DFT results

Calculations on Sn2Si3 (R-3m, rhombohedral) with GFN1-xTB (tight binding) yield an average volume per atom of 26.0 Å^3/atom. Calculations on CdSnO2 (P4mm, tetragonal) with PBE+D3(BJ) yield an average volume per atom of 17.0 Å^3/atom.